Calculated properties

KCrP2Se4S3 (space group C2); r2SCAN+rVV10; E_f -0.60 eV per atom
LaCu₂InSi (space group P4/nmm, no. 129); r²SCAN; E_f -0.53 eV per atom
ScAg2Zn (space group Fm-3m); r²SCAN; E_f -0.22 eV per atom
NaAuUS3 (space group Cmcm); r²SCAN; E_f -1.29 eV per atom
Ba₃Al(BO₃)₃ (space group R-3, no. 148); r²SCAN; E_f -3.04 eV per atom
Cs₃Re₂OCl₁₀ (space group I4/mmm, no. 139); r2SCAN+rVV10; E_f -1.62 eV per atom
BaMgGaSn₂ (space group I-4m2, no. 119); r²SCAN; E_f -0.46 eV per atom
ScMn₂Ni₉ (space group P4/mmm, no. 123); r²SCAN; E_f -0.24 eV per atom
Fe₈Co (space group I4/mmm, no. 139); r²SCAN; E_f -0.06 eV per atom
Mn₂RhSi (space group I-4m2, no. 119); r²SCAN; E_f -0.49 eV per atom
MoFePt4 (space group C2/m); r²SCAN; E_f -0.31 eV per atom
La₂MgCrO₆ (space group P-1, no. 2); r2SCAN+U; E_f -3.22 eV per atom
CsHg₂VBr₈ (space group P-1, no. 2); r2SCAN+rVV10; E_f -0.99 eV per atom
Pd₅RhSe₁₂ (space group C2/m, no. 12); r2SCAN+rVV10; E_f -0.34 eV per atom
Ca3BiBr3 (space group Pm-3m); r2SCAN+rVV10; E_f -1.86 eV per atom
Ti₄Ta₂Sn₃C₃ (space group C2/c, no. 15); r²SCAN; E_f -0.68 eV per atom